GeV3O9 in P4/ncc, temperature: 300
functional: Boltzmann equation in r²SCAN+U
remark: without scattering by spins
κl,avg at room temperature from r²SCAN+U: 1.60 W m⁻¹ K⁻¹
lattice thermal conductivity along the least conductive direction at room temperature (BTE, r2SCAN+U): 1.36 W m⁻¹ K⁻¹
κL,max/κL,min at room temperature from the r²SCAN+U phonon BTE: 1.30

Al2VO5 in C2/c, temperature: 300
functional: Boltzmann equation in r²SCAN+U
remark: without scattering by spins
κl,avg at room temperature from r²SCAN+U: 14.9 W m⁻¹ K⁻¹
lattice thermal conductivity along the least conductive direction at room temperature (BTE, r2SCAN+U): 13.65 W m⁻¹ K⁻¹
κL,max/κL,min at room temperature from the r²SCAN+U phonon BTE: 1.21

Sr3FeTiO7 in Aea2, temperature: 300
functional: Boltzmann equation in r²SCAN+U
remark: without scattering by spins
κl,avg at room temperature from r²SCAN+U: 4.50 W m⁻¹ K⁻¹
lattice thermal conductivity along the least conductive direction at room temperature (BTE, r2SCAN+U): 3.20 W m⁻¹ K⁻¹
κL,max/κL,min at room temperature from the r²SCAN+U phonon BTE: 1.63

MgMo2O4 in Fd-3m, temperature: 300
functional: Boltzmann equation in r²SCAN+U
remark: without scattering by spins
κl,avg at room temperature from r²SCAN+U: 17.64 W m⁻¹ K⁻¹
lattice thermal conductivity along the least conductive direction at room temperature (BTE, r2SCAN+U): 16.95 W m⁻¹ K⁻¹
κL,max/κL,min at room temperature from the r²SCAN+U phonon BTE: 1.12